DFT results

1. trisilylamine adsorbed on dried amorphous SiO2, with strained, exposed Si and 1.4 free OH per nm², not dissociated, surface concentration 0.69E14 cm-2: HSE06-D3//r2SCAN+rVV10 (remark: the same calculation in r2SCAN+rVV10 missed its lab check; one small patch, and a learned potential made the glass; the surface is metastable, as it has a lower form; at best metastable, as a reacted form is lower in r2SCAN+rVV10) ΔE_ads (negative means binding) -1.40 eV
2. amorphous HfO2 with 6.7 F per nm², reaction MoF6 → MoF5* + F* (with one of the surface's O pulled off it and onto the Mo in the product's settled form), 1.19 nm² cell, gas at 10 Pa: transition-state theory on optB88-vdW//r2SCAN+rVV10 (remark: r2SCAN+rVV10 missed its lab check on sticking probabilities; one patch of a glass that a learned potential made; the slab has a lower form) log10 of the reverse rate constant in s⁻¹ at 250 °C 3.6
3. adsorbate-free TiN(100), ordered monolayer of the thiol C11H24OS (R-SH → RS* + ½ H2, R = 11-hydroxyundecyl), coverage 3.2 molecules nm⁻², 2 per surface cell: optB88-vdW on rev-vdW-DF2 geometries (remark: this kind of calculation missed its lab check; such changes were mostly too negative; noisy by about 0.05 eV) work function shift ΔΦ on coating 1.04 eV
4. a 3-atom W cluster on hydroxylated α-Al2O3(0001), with 15.3 bridging OH per nm², lowest form found, unreacted with the surface: r2SCAN+rVV10 (remark: this method missed its lab check; may include a change of the surface itself; rests on an intact structure that is metastable against reacting with the surface; the flat form isn't level) adatom detachment energy (one atom, final state an isolated adatom) 4.24 eV
5. H_i close to the Si(001)–Si3N4 boundary, 0.2 Å into the Si from interface 2, bonded to 1 N at charge +1, bonded to 1 Si at charge -1: TASK (remark: one site in one model; one charge is only metastable; includes a wider rearrangement of the stack; its depth differs with its charge; the same calculation in HSE06 missed its lab check) E(+1/0) − EV, with EV of Si 2.98 eV, E(+1/-1) − EV, with EV of Si 1.37 eV
6. excess nitrogen atom in a-W2N, in one cell, at the highest saddle of the easiest endless path, with nearby atoms W 1.96, W 2.00, W 2.25, W 2.30, W 2.33 Å away, without zero-point energy: r2SCAN meta-GGA (remark: not checked against measurements; exchange with the host's own atoms wasn't searched, and may be easier; for H in metallic glasses such barriers are mostly above the measured ones; a learned potential made the glass) per-atom permeation barrier relative to gaseous N2 0.43 eV, diffusion activation energy 1.89 eV
7. [Hf(OH)6]²⁻ + H3PO4 ⇌ [Hf(HPO4)(OH)4(H2O)]²⁻ + H2O in water, ligand, in any protonation state: phosphate: DLPNO-CCSD(T)/CBS//B3LYP-D4 plus ωB97M-V/SMD solvation with no outer waters (remark: not checked against measurements, and ωB97M-V/SMD's mean absolute error on binding constants is 8.1 log units) log10 equilibrium constant (25 °C) 22.1
8. amorphous In-Zn oxide (In:Zn = 1:3), O atom (bonded to 1 In and 3 Zn; 2.86 Å from the defect) at an O vacancy holding one H (charge +1; as H on metal; the missing O was bonded to 2 In and 1 Zn; nearest metals Zn at 1.8 Å, In at 2.1 Å, Zn at 2.7 Å, In at 2.7 Å and Zn at 2.9 Å): LAK on r2SCAN geometries (remark: such values missed their lab check; a learned potential made the glass; includes a lasting rearrangement of the glass) ¹⁷O NMR quadrupolar coupling parameter C_Q 2.57 MHz
9. clean Si(100)-p(2×2) with buckled dimers, O atom (bonded to C, and to Si of the surface) of intact adsorbed acetic acid, at a coverage of 0.85/nm²: HSE06 ΔSCF on r2SCAN+rVV10 geometries (remark: not checked against measurements) O 1s XPS chemical shift referenced to the O atom bonded to C in the free AcOH molecule -2.16 eV
10. the first transition state in the aqueous cleavage of the Si-O bond of Si(OH)3-OSi(OH)3 (a cluster model of SiO2) by OH⁻, no further explicit waters, etchant at 1 mol/L, associative path; at this point: Si-O forms and H transfer: B3LYP-D4/C-PCM interatomic distance r(Si-O) for the bond to the departing group 1.658 Å, magnitude of the imaginary frequency ν‡ 326 cm-1, length of the forming Si–O bond 2.026 Å, angle between the forming bond and the leaving-group bond 88 deg
11. D022 niobium trialuminide (space group I4/mmm, no. 139), D0_22 structure, (111) single crystal, in-plane transport perpendicular to [1-10], fully diffuse surface scattering (p = 0): r2SCAN + a Boltzmann size-effect model (remark: not checked against measurements; its bulk resistivity comes from a calculation that missed its lab check) electrical resistivity as a 5 nm thin film at 295 K 83.2 μΩ·cm, electrical resistivity as a 10 nm thin film at 295 K 56.6 μΩ·cm, electrical resistivity as a 20 nm thin film at 295 K 40.9 μΩ·cm
12. HfSi2 (space group Cmcm), off-center O on Si's site, the 4c Si site whose nearest neighbor is Si at 2.58 Å: r2SCAN meta-GGA (remark: not checked against measurements) defect formation energy relative to the lowest-energy O site at the Hf-rich limit where a native defect becomes spontaneous 1.05 eV, defect formation energy relative to the lowest-energy O site at the Si-rich limit where a native defect becomes spontaneous 1.55 eV, relative formation energy of O (most stable site = 0) at chemical potentials midway between the two limits 1.05 eV
13. SrTiO3 (perovskite, 4 f.u. cell, 1 Zn in place of Sr), stress-free, space group Pm, pseudocubic axes a ≤ b ≤ c, single domain at 0 K and fixed strain: GGA-PBEsol (remark: the same calculation in r2SCAN+rVV10 missed its lab check; the cell is polar, so this may be a frozen ferroelectric's response; omits the quantum motion that keeps real SrTiO3 non-polar) avg. static dielectric constant κ 64.4, static relative permittivity along the a axis 66.5, zero-frequency dielectric constant for E ∥ b 103, static dielectric constant along c 23.7
14. dissociation of NFBr into NF and Br in the gas phase: B2GP-PLYP-D3(BJ)//ωB97X-D3(BJ) (remark: not checked against measurements) BDE(0 K) 1.33 eV
15. 5-layer stack of MoS2 in AbA BcB CaC AcA CaC stacking, stacking written from the bottom layer up, anion sites capitalized: rev-vdW-DF2 (remark: not checked against measurements) calculated energy gap 0.94 eV
16. fluorinated monoclinic ZrO2(-111), with 18.0 F per nm², ligand transfer F* + HBr → Br* + HF, which hands Br to a top Zr atom (originally bonded to 5 F and 3 O), 1.33 nm² cell: RPBE//r2SCAN+rVV10 (remark: not checked against measurements; the ligand ends on another atom; the starting site has a lower form; the surface is metastable, as it has a lower form) reaction energy at infinite separation of both reactants and products 0.74 eV
17. OH-terminated amorphous TiO2 (4.1 OH nm⁻²), reaction Hf(NMe2)4 → Hf(NMe2)3* + NMe2* (Hf(NMe2)4 = tetrakis(dimethylamido)hafnium), 1.46 nm² periodic slab model: r2SCAN+rVV10 (remark: one patch of a glass that a learned potential made) interatomic distance across the newly formed Hf–O bond in the relaxed product 2.06 Å, interatomic distance across the newly formed N–Ti bond in the relaxed product 1.92 Å
18. the gas-phase dissociative ionization e⁻ + SiClBrI2 → SiClI2 + Br⁺ + 2 e⁻: B2GP-PLYP-D3(BJ)//ωB97X-D3(BJ) (remark: not checked against measurements) minimum energy thermochemically required for the reaction at 0 K 15.30 eV
19. β-Si3N4(0001) with NH2 and NH coverages of 6.0 and 6.0 nm⁻², etch step (*N)2(*NH)SiH + HF(g) → (*N)2SiHF···*NH2 (HF adding across the Si-N back bond (to *NH)), lateral cell size: 1.50 nm²: RPBE//r2SCAN+rVV10 (remark: not checked against measurements) adsorption energy of the pre-reaction complex (negative if exothermic) -0.47 eV, product energy relative to the separated reactants 0.46 eV, reaction energy at the most favourable site found (product relative to separated reactants) 0.37 eV
20. Ta(CH3C(CH2)CH3)Cl4 adsorbed on Al3Ta(110) terminated by a layer of Al atoms: RPBE//rev-vdW-DF2 (remark: the same calculation in rev-vdW-DF2 missed its lab check; some starts fell apart, so it may be short-lived) energy of formation from Ta(s), CH4(g), HCl(g) and H2(g) 0.29 eV
21. gaseous Pt(CH3)2(cod), cod: 1,5-cyclooctadiene: PBE0-D3(BJ) shortest center-to-ligand Pt-C bond length 2.052 Å, longest Pt–C coordination bond length at the Pt centre 2.223 Å, partial charge on the central Pt from intrinsic atomic orbitals 0.76 e, net Bader charge on the Pt center 0.41 e
22. the gas-phase dissociation PhCHO → Ph + HCO, parent molecule: benzaldehyde: B2GP-PLYP-D3(BJ)//ωB97X-D3(BJ) (remark: not checked against measurements) BDE(0 K) 4.20 eV
23. 5-layer stack of BN in Ab Ca Ab Bc Cb stacking, stacking written from the bottom layer up, anion sites capitalized: rev-vdW-DF2 with spin-orbit coupling (remark: not checked against measurements) difference in mean electrostatic potential at the atomic sites (layer 2 minus layer 1, counted from the bottom) -102.9 mV, difference in mean electrostatic potential at the atomic sites (layer 3 minus layer 2, counted from the bottom) 137.8 mV, difference in mean electrostatic potential at the atomic sites (layer 4 minus layer 3, counted from the bottom) 138.1 mV, difference in mean electrostatic potential at the atomic sites (layer 5 minus layer 4, counted from the bottom) -24.3 mV
24. transition-state structure for H diffusing into the Ru(0001) slab, the most weakly bound atom of an adsorbed layer of 15.7 H atoms/nm² (9 per cell), with the others left on the surface, between its most stable site up to 2.15 Å deep and that 2.15 to 4.3 Å deep: rev-vdW-DF2 maximum host-atom displacement induced by all H atoms in the cell 0.11 Å, host-lattice strain energy per cell due to all H atoms 0.48 eV